First-principles data

SevenNet-l3i5+D3(BJ) (machine-learned potential) gives rhombohedral InAlO3 (space group R3c, #161) a heat of formation of -2.33 eV atom⁻¹. rev-vdW-DF2 predicts that an atomically thin sheet of monoclinic PtPdS4 (space group P2/m, #10) (1 layer) has a heat of formation of -0.30 eV atom⁻¹. LAK gives orthorhombic Sc2AlInN4 (space group Pmm2, #25) (remark: doubtful: it includes the strain energy of another functional's geometry) a heat of formation of -1.23 eV atom⁻¹. rev-vdW-DF2 gives orthorhombic IrPtGe2 (space group Pmn2_1, #31) (remark: doubtful: it includes the strain energy of another functional's geometry) a heat of formation of -0.34 eV atom⁻¹. LAK gives TaNbS4 (space group P63/mmc) (remark: doubtful: it includes the strain energy of another functional's geometry) a heat of formation of -1.12 eV atom⁻¹. AM05 predicts that Cu12AlZnBi2 (space group P-6m2) (remark: doubtful: it includes the strain energy of another functional's geometry) has a heat of formation of 0.09 eV atom⁻¹. DFT (PBE) predicts that orthorhombic TiO2 (space group Pnma, #62) has a heat of formation of -3.03 eV atom⁻¹. As measured, TiO2 (phase not stated) has a formation enthalpy of -224.6 kcal/mol, or -3.247 eV/atom. MACE-MPA-0 (machine-learned potential) gives 1T-PtSSe (remark: doubtful: it includes the strain energy of another functional's geometry) a heat of formation of -0.31 eV atom⁻¹. PET-OMat-S (machine-learned potential) gives Sr2Zr2Ir4Ga (space group C2/m) a heat of formation of -0.48 eV atom⁻¹. PBE+D3 predicts that monoclinic Cd2ZnTe3 (space group Cc, #9) (remark: doubtful: it includes the strain energy of another functional's geometry) has a heat of formation of -0.42 eV atom⁻¹. DFT (PBE) gives monoclinic Zr4PtPd3Si2Ge2 (space group Pm, #6) a heat of formation of -1.00 eV atom⁻¹. DFT (PBE) predicts that monoclinic SrCaC2H4O6Cl2 (space group Cm, #8) (remark: doubtful: it includes the strain energy of another functional's geometry) has a heat of formation of -1.67 eV atom⁻¹. PBE+D3(BJ) predicts that an atomically thin sheet of monoclinic Sb4S3Te3 (space group Cm, #8) (1 layer) has a heat of formation of -0.13 eV atom⁻¹. MACE-MPA-0 (machine-learned potential) predicts that nickeline (NiAs) (space group P6_3/mmc, #194) has a heat of formation of -0.29 eV atom⁻¹. Measurements on it find a formation enthalpy of -72 kJ/mol (hexagonal, 298 K). DFT-LDA predicts that rhombohedral Hg2AsI (space group R3m, #160) has a heat of formation of -0.17 eV atom⁻¹. r²SCAN+rVV10 predicts that an atomically thin sheet of 1T-TaS2 (space group P-3m1, #164) (1 layer) (remark: doubtful: it includes the strain energy of another functional's geometry) has a heat of formation of -1.16 eV atom⁻¹. revPBE gives rhombohedral RbAgC2N2 (space group R-3, #148) a heat of formation of -0.12 eV atom⁻¹. r²SCAN+D3(BJ) predicts that cubic ZnTe (space group F-43m, #216) (remark: doubtful: it includes the strain energy of another functional's geometry) has a heat of formation of -0.53 eV atom⁻¹. As measured, it has a formation enthalpy of -28.1 kcal/mol (298 K). DFT-LDA predicts that orthorhombic TiNbSi4 (space group Pmma, #51) (remark: doubtful: it includes the strain energy of another functional's geometry) has a heat of formation of -0.59 eV atom⁻¹. r²SCAN+D3(BJ) gives an atomically thin sheet of monoclinic In4Se3S (space group C2/m, #12) (1 layer) a heat of formation of -0.63 eV atom⁻¹. DFT (PBEsol) predicts that cubic CuNiCo4S8 (space group F-43m, #216) has a heat of formation of -0.56 eV atom⁻¹. DFT (PBEsol) predicts that tetragonal NbW2CrP2 (space group P4mm, #99) (remark: doubtful: it includes the strain energy of another functional's geometry) has a heat of formation of -0.32 eV atom⁻¹. r²SCAN+rVV10 predicts that rhombohedral Ba3Al3SiGe2 (space group R32, #155) (remark: doubtful: it includes the strain energy of another functional's geometry) has a heat of formation of -0.55 eV atom⁻¹. DFT (PBE) predicts that orthorhombic Ta3NbN4 (space group Cmm2, #35) has a heat of formation of -1.13 eV atom⁻¹. DFT-LDA gives α-quartz GeO2 (space group P3221) a heat of formation of -1.94 eV atom⁻¹. Experimentally, it has a formation enthalpy of -551 kJ/mol, or -1.904 eV/atom (hexagonal, 298 K). DFT-LDA gives rhombohedral PbSnSSe (space group R3m, #160) (remark: doubtful: it includes the strain energy of another functional's geometry) a heat of formation of -0.59 eV atom⁻¹. DFT-LDA gives WNb (space group Cmmm) a heat of formation of -0.07 eV atom⁻¹. DFT-LDA predicts that pyrite-type OsS2 (space group Pa-3) (remark: doubtful: it includes the strain energy of another functional's geometry) has a heat of formation of -0.69 eV atom⁻¹. Experiment gives it a formation enthalpy of -34.9 kcal/mol (298 K). PW91 gives Sr6AlInN6 (space group P-6) a heat of formation of -0.94 eV atom⁻¹. DFT (PBE) predicts that triclinic YScGeSiO7 (space group P1, #1) has a heat of formation of -2.87 eV atom⁻¹. PET-OMat-S (machine-learned potential) gives an atomically thin sheet of Zn3CoBr8 a heat of formation of -0.83 eV atom⁻¹. PBE+D3(BJ) predicts that an atomically thin sheet of brucite MgH2O2 (space group P-3m1, #164) (1 layer) has a heat of formation of -1.72 eV atom⁻¹.